Simulation summary

When the aqueous cleavage of the Si-O bond of Si(OH)-O at a bridgehead of the cage Si(OSiH2O)3SiH (a cluster model of SiO2) by HF2⁻ (3 further explicit waters, etchant at 1 mol/L, associative path) is calculated with B3LYP-D4/C-PCM (remark: this method missed its lab check), the rise in G at 25 °C evaluated between the same two points as the ωB97M-V barrier is 55.6 kJ mol⁻¹.
We ran r2SCAN-D4//PBE0-D3(BJ) on the gas-phase reaction Sb(iBu)3 → SbH(iBu)2 + Me2C=CH2 (remark: not checked against measurements) and found that its enthalpy change of the reaction at 298 K is 89.1 kJ mol⁻¹.
When the molecular O₂ interstitial defect in amorphous GaZnO (Ga/Zn = 1/2) (at a site beside a void where it rests at charge 0 as a triplet O2 molecule, with O bonded to no metal, and O bonded to no metal) is calculated with HSE06 (relaxed in HSE06) (remark: a learned potential made the glass; not checked against measurements, and a related check on crystals missed; one site in one model), the transition level ε(0/2−) measured down from the CBM is 0.63 eV.
We ran CCSD(T)//PBE0-D3(BJ) on the gas-phase reaction SeH(OiPr) → SeH2 + Me2CO (remark: not checked against measurements) and found that its enthalpy change of the reaction at 298 K is -55.9 kJ mol⁻¹.
We ran r²SCAN on an H atom (neighbours Ga at 1.82 Å (which has 3 O); nearest O at 2.50 and 2.68 Å; H at 0.884 Å) at an O vacancy holding two H (charge +1; as H2; the missing O was bonded to 2 In, 1 Ga and 1 Zn; nearest metals Zn at 2.2 Å, Ga at 2.3 Å, In at 2.6 Å, In at 2.6 Å and Ga at 3.2 Å) in low-density amorphous InGaZnO₄ (4.75 g/cm³) (remark: not checked against measurements; a learned potential made the glass; this form is never the stable one in HSE06) and found that its isotropic part of the ¹H hyperfine tensor is 62 MHz, its principal ¹H hyperfine coupling constant of least magnitude is 40.0 MHz, its ¹H hyperfine coupling tensor principal component (intermediate in magnitude) is 41.0 MHz and its ¹H hyperfine coupling tensor principal component (largest in magnitude) is 103 MHz.
When H_i defect in amorphous In-Ga-Zn oxide, cation ratio In:Ga:Zn = 5:1:6 (162-atom sample no. 6, Fermi level at the conduction band minimum, against ½H2) is calculated with r²SCAN (remark: a learned potential made the glass; not checked against measurements; the trap may ionise in a larger cell; includes a lasting rearrangement of the glass), the formation energy at the energetically preferred site for a hydroxyl beside a pair of trapped electrons, net charge -1 is 0.65 eV.
When a surface Al atom (bonded to 5 O, and to Cl of the adsorbate; 1.9 Å below the adsorbate-free surface's top heavy atom) beside intact adsorbed InCl3 on amorphous Al2O3 with 7.2 OH per nm² (coverage 0.90 per nm²) is calculated with HSE06 ΔSCF on r2SCAN+rVV10 geometries (remark: its lab check passed, but had no case like this; one small patch, and a learned potential made the glass; the surface is metastable, as it has a lower form; a bond of the surface opens), the Al 2p3/2 binding energy shift relative to the substrate peak is 0.66 eV.
We ran ωB97M-V/C-PCM//B3LYP-D4 on the reaction of HF with the SiF₂O(SiH₂O) ring (a cluster representing strained SiO₂) in water that breaks the Si–O bond of SiF₂-O (3 further explicit waters, etchant at 1 mol/L, associative path) (remark: this method missed its lab check; the change with temperature is unreliable; rough, as its top isn't a saddle) and found that its log10 of the reaction rate per bond in 1/s from the Eyring equation at 80 °C with 1 M etchant is 6.4.
When the Al₃Sc(111)/Ti-terminated TiN(111) coincidence interface with an interstitial H atom (one solute atom per 0.87 nm², matched at 1:4 surface cells, rotated by 0°, TiN strained by -3.4% and -3.4%) is calculated with r²SCAN (remark: not checked against measurements; an idealized interface, with no sites tried inside the TiN; the conductor would break within itself first), the energy to move a solute from an interstitial site in bulk Al₃Sc to the TiN fracture surface (negative if bound) is -2.03 eV.
When a substrate-free cubic CeO₂ film (Fm-3m fluorite phase, (111) orientation, 3 cation layers) (bare) is calculated with one-shot HSE06 on r2SCAN+rVV10 orbitals and geometries (remark: not checked against measurements; the k-mesh can miss a band edge), the ionisation energy (mean of both faces) is 7.14 eV.
We ran B3LYP-D4/C-PCM on TS2 for Si–N bond cleavage in Si(NH₂)₂F–NHSiH₃ (silicon nitride cluster model) by H₂F₃⁻ in water (3 further explicit waters, etchant at 1 mol/L, associative path; at this point: H transfer) and found that its interatomic distance r(Si-N) for the bond to the departing group is 1.717 Å and its imaginary frequency (absolute value) is 834 1/cm.
When V_{Ge}-V_{Ge} in diamond-cubic Ge (Fd3̄m, cubic) (at the measured lattice, charge -2, spin 1, about C2h symmetry, nucleus: Ge with 4 Ge at 2.45 to 2.46 Å, 6.19 Å from the atom with the most spin, mean of 4 alike) is calculated with HSE06 (remark: the ground state is unsure; probably depends on the cell's size; the isotropic part lacks core polarization), the ⁷³Ge hyperfine principal value A1 (ordered by increasing magnitude) is -5.14 MHz, the germanium-73 hyperfine tensor eigenvalue with the middle absolute value is -5.25 MHz and the largest-magnitude principal value of the ⁷³Ge hyperfine tensor is -6.67 MHz.
We ran r²SCAN on C_{O}-Mg_{Zr} in monoclinic ZrO₂ (charge +2, at a 3-fold site of O, C1 symmetry, atom: the defect's C, with 2 O, 1 Mg and 2 Zr as neighbours) and found that its single-atom spring constant k_max along the stiffest direction with all other atoms clamped is 49.6 eV/Å², its middle eigenvalue of the on-site force-constant matrix with all other atoms held fixed is 34.7 eV/Å² and its self-force constant along the softest principal axis with the rest of the lattice frozen is 12.0 eV/Å².
We ran ωB97X-D3(BJ) on the post-reaction complex of the silylation Hf(CH₃O)₄ + SiH₄ → Hf(CH₃O)₃(SiH₃) + CH₃OH in the gas phase (singlet) and found that its ΔS with respect to the free reactants at 298 K and 1 bar is -126.9 J/(mol K) and its total Hirshfeld charge of the reactant 1 fragment is 0.07 e.
When the reaction O-H* + Hf(OtBu)4 → O-Hf(OtBu)3* + tBuOH (Hf(OtBu)4 = tetrakis(tert-butoxo)hafnium) at a full inhibitor layer of bis(dimethylamino)dimethylsilane (bound by SiMe2(NMe2)2 + H* → SiC4H12N* + C2H7N; 1.7 per nm²) on amorphous HfO₂ with 6.7×10¹⁴ OH/cm² (1.19 nm² cell, gas at 10 Pa) is calculated with transition-state theory on optB88-vdW//r2SCAN+rVV10 (remark: not checked against measurements; a higher saddle may lie on the way; a surface atom is drawn up, over an unknown barrier; an unconfirmed saddle; one patch of a glass that a learned potential made; with estimated vibrations), the common logarithm of the rate coefficient for the reverse process (per second) at 250 °C is 12.6 and the log10 of the fraction of impinging molecules that react at 250 °C is -9.7.
We ran HSE06 on r2SCAN geometries on an O atom (bonded to 2 In and 2 Zn; 3.44 Å from the defect) at interstitial H (charge +1; as a hydroxyl; nearest metals In at 2.5 Å, In at 2.7 Å, In at 2.7 Å, In at 2.7 Å and Zn at 2.7 Å) in amorphous indium gallium zinc oxide with an atomic ratio of In:Ga:Zn = 2:2:1 (remark: such values missed their lab check; a learned potential made the glass; includes a lasting rearrangement of the glass; the sign means little, as η is near 1) and found that its C_Q(¹⁷O) is -2.10 MHz.
When atomic H adsorbed on Ru(0001) precovered with 2.5 chd per nm² (1.59 nm² cell, chd: 1,3-cyclohexadiene) is calculated with rev-vdW-DF2, the Bader net charge Q_ads is -0.27 e, the adsorption-induced work function change is 0.02 eV and the highest harmonic wavenumber of the adsorbate is 1142 1/cm.
When polar orthorhombic Hf₀.₅Zr₀.₅O₂ (space group 29) with cation-site Er at 12.5% and compensating O vacancies on 3.12% of the O sublattice (stress-free, one quasi-random Hf14Zr14Er4O62 cell, single domain, axis 1 the long one and 3 along the polarization as counted from fluorite) is calculated with PBEsol (remark: not checked against measurements), the e31 is 0.21 C m⁻², the e32 is -1.01 C m⁻², the e15 is 0.24 C m⁻² and the e24 is 0.78 C m⁻².
We ran r2SCAN+rVV10 on polar orthorhombic (Pca21) Hf0.5Zr0.5O2 with Ca on 3.12% of the cation sites and compensating vacancies on 1.56% of the O sites ((001) film at -2% biaxial strain, one quasi-random Zr16Hf15CaO63 cell, single domain, axis 1 the long one and 3 along the polarization as counted from fluorite) (remark: not checked against measurements) and found that its elastic stiffness constant C11 is 439 GPa, its elastic stiffness constant C22 is 393 GPa, its elastic stiffness constant C33 is 416 GPa, its elastic stiffness constant C23 is 148 GPa, its elastic stiffness constant C13 is 144 GPa and its elastic stiffness constant C12 is 200 GPa.
When an O atom (bonded to 4 In at 2.14 to 2.31 Å) in amorphous indium gallium zinc oxide with an atomic ratio of In:Ga:Zn = 3:1:1 (defect-free, quenched sample 2) is calculated with r2SCAN with semicore states (remark: such values missed their lab check; a learned potential made the glass), the C_Q(¹⁷O) is 1.64 MHz.
When a substrate-free (100) film of beta-Ga₂O₃ (C2/m) made up of 6 cationic layers (indexed on a 12.2 × 3.0 × 5.8 Å cell, 2×1 cell, with 4 HF taken up on each face per 35 Å² cell) is calculated with r2SCAN on r2SCAN+rVV10 geometries (remark: not checked against measurements; some molecules are loosely bound and turn easily; sensitive to the arrangement of H), the absolute value of the vacuum-level discontinuity across the film is 0.00 eV.
We ran binary-encounter-Bethe (BEB) theory on Hartree-Fock orbitals with an ωB97M-V threshold on gaseous HfOBr2 (name: dibromooxohafnium) (remark: not checked against measurements; Hartree-Fock's electronic state may differ from DFT's) and found that its k_ion (Maxwellian electrons, kBT = 2 eV) is 2.6e-16 m³/s, its k_ion (Maxwellian electrons, kBT = 3 eV) is 2.5e-15 m³/s, its k_ion (Maxwellian electrons, kBT = 5 eV) is 1.8e-14 m³/s and its k_ion (Maxwellian electrons, kBT = 10 eV) is 9.2e-14 m³/s.
When e + MgCl → Mg+ + Cl- + e (ion-pair production, gas phase) is calculated with r2SCAN-D4//ωB97X-D3(BJ) (remark: not checked against measurements), the Eth (thermochemical, 0 K) is 7.34 eV.
We ran HSEsol on Feᵢ in alpha-GaN (in its lowest form at each charge) (remark: not checked against measurements) and found that its transition level ε(3+/2+) measured from the VBM is 0.13 eV, its pressure coefficient of the (+3/+2) charge transition level with respect to the valence band edge is -13 meV/GPa and its rate of change with pressure of EC − ET for the (+3/+2) level is 50 meV/GPa.